DFT results

ωB97M-V//ωB97X-D3(BJ) gives gaseous IrCp(NCMe) (name: (acetonitrile)(cyclopentadienyl)iridium) an Ir 5d character of the excess-electron orbital in the relaxed anion of 56 %, a C 2p character of the excess-electron orbital in the relaxed anion of 30 %, a N 2p character of the excess-electron orbital in the relaxed anion of 11 % and a root-mean-square radius of the excess electron's orbital at the optimized anion geometry of 1.9 Å.